Simulation summary

Within HSE06@PBE, a (100)-oriented orthorhombic Sr4MgZnN4 surface (#65) (5.4 Å film) is found to have a conduction band minimum below the vacuum level of 2.56 eV.
C substituting for N in layered hexagonal AlN (P63/mmc) (1 in 24) was studied in DFT-r2SCAN, where its cell spin magnetic moment equals 0.998 Bohr magnetons and its largest on-site spin moment equals 0.294 Bohr magnetons.
Experimentally, bulk NiSi (Pnma) has a band gap of 0 eV (metallic, no gap). The (010) surface of NiSi (Pmmn) (6.5 Å film) was studied in DFT-r2SCAN, where its calculated band gap equals 0.00 eV.
Within DFT-r2SCAN, the neutral point defect V_Al (site 1 of 3) in monoclinic InGa2Al3N6 (#8) (36-atom cell, from the pure elements) is found to have a defect formation energy of 9.45 eV.
Within WC, cubic Hf4C3N (#221) is found to have a density of states within about 0.4 eV of the Fermi energy of 0.181 states/eV per atom.
CoPd (C2/m) was studied in DFT-PBE, where its shortest interatomic distance d_min equals 2.463 Å.
The point defect Nb_Mo in a sheet of MoSe2 (14.3% Nb) was studied in WC, where its work function φ equals 5.43 eV.
monoclinic ScInS3 (#8) was studied in DFT-HSE06, where its calculated band gap equals 2.04 eV.
Within DFT (LDA), triclinic Cs4SnGeI7Cl5 (#1) (remark: doubtful: it includes the strain energy of another functional's geometry) is found to have a formation energy per atom of -1.40 eV/atom.
In experiments on FeTe (P4/nmm), the ordered moment is 2.3 μB (for Fe, approximate). tetragonal FeTe (#129) was studied in DFT (LDA), where its density of states within about 0.4 eV of the Fermi energy equals 0.628 states/eV per atom, its electron spin polarization in an energy window around EF equals 25.88 % and its largest on-site spin moment equals 2.463 Bohr magnetons.
Within DFT (LDA), K2LiAs (Cmcm) is found to have an electron effective mass m* of 0.16 m₀.
a (100)-oriented tetragonal YVAl6 surface (#107) (10.0 Å film) was studied in DFT-PBEsol, where its density of states within about 0.2 eV of the Fermi energy equals 0.545 states/eV per atom.
Measurements on bulk GaS (P63/mmc) find a smallest direct gap of 2.8 eV (298 K, approximate one-photon absorption edge). Within DFT-HSE06, a sheet of beta-GaS (P63/mmc) (4 layers) is found to have a calculated minimum vertical band gap of 2.833 eV.
tetragonal TaNbTe8 (#89) was studied in PET-MAD-S 1.6 (machine-learned potential) (remark: doubtful: the cell and its end members may not have kept one structure), where its mixing enthalpy with respect to P4/mcc TaTe4 and P4/mcc NbTe4 equals -1.176 meV atom⁻¹.
Within optB86b-vdW, a (001)-oriented monoclinic IrPtSi2 surface (#11) (6.1 Å film) (remark: doubtful: it includes the strain energy of another functional's geometry) is found to have a surface energy σ of 2.08 J/m2.
Experiment gives Bi2Te3 (R-3m) an electron affinity of 5.2 eV. Within PBE+D3(BJ), a sheet of Bi2Te3 (R-3m) (2 layers) is found to have a conduction band minimum below the vacuum level of 4.40 eV.
Within WC, the (100) surface of tetragonal LaOCl (P4/nmm) (8.3 Å film) is found to have an IP of 5.81 eV.
a (100)-oriented tetragonal Al2Cd surface (#139) (7.6 Å film) was studied in DFT-PBEsol, where its density of states within about 0.2 eV of the Fermi energy equals 0.383 states/eV per atom.
Within WC, rock-salt BaTe is found to have an electron effective mass m* of 0.35 m₀.
tetragonal ScBSe3 (#119) (under -1.5% of biaxial strain in the (001) plane (on the ordered crystal's own axes)) was studied in DFT (LDA), where its density of states within about 0.4 eV of the Fermi energy equals 0.243 states/eV per atom.
An isolated sheet of trigonal TiSSe (#156) (1 layer) was studied in PBE+D3(BJ), where its cleaving energy equals 0.53 J/m2.
Within DFT-r2SCAN, a (100)-oriented surface of zhangpeishanite (BaFCl) (6.5 Å film) is found to have an average nearest-neighbor distance ⟨dNN⟩ of 2.738 Å, a distance between the top and bottom atomic planes of the slab of 4.494 Å and a shortest interatomic distance d_min of 2.505 Å.
Within DFT-PBE, a (100)-oriented tetragonal La2Si3N4O3 surface (#113) (11.7 Å film) is found to have an IP of 3.89 eV.
PdCoO2 delafossite was studied in PW91 (remark: doubtful), where its density of states within about 0.2 eV of the Fermi energy equals 0.234 states/eV per atom.
a (001)-oriented orthorhombic Hf2NbN3 surface (#71) (19.0 Å film) was studied in DFT-PBEsol, where its average nearest-neighbor distance ⟨dNN⟩ equals 2.194 Å, its distance between the top and bottom atomic planes of the slab equals 17.32 Å and its shortest interatomic distance d_min equals 2.132 Å.
tetragonal Ba2CaWO6 (#87) was studied in vdW-DF2, where its formation energy per atom equals -3.28 eV/atom.
Within DFT-PBE, Hf2TiSiO8 (I-4m2) is found to have a volume per atom of 11.6 A^3/atom.
The (10-10) surface of hcp Y (P63/mmc) (18.7 Å film) was studied in DFT-PBEsol, where its surface energy σ equals 1.05 J/m2.
Within WC, trigonal V2NbC3 (#164) is found to have a calculated band gap of 0.00 eV.
Within DFT (LDA), the neutral point defect V_Mg in rhombohedral Mg2Cu3Ag (#166) (24-atom cell) is found to have an average outward relaxation of the first-neighbor shell around the defect of -0.023 Å and a max. displacement of host atoms of 0.325 Å.
Within PBE+D3, the neutral point defect Cu_Zn in cubic Be4CuZn (#216) (48-atom cell) (remark: doubtful) is found to have a density of states within about 0.4 eV of the Fermi energy of 0.152 states/eV per atom.
Within DFT-PBE, a (100)-oriented monoclinic YTaO4 surface (#4) (10.2 Å film) is found to have an IP of 6.91 eV.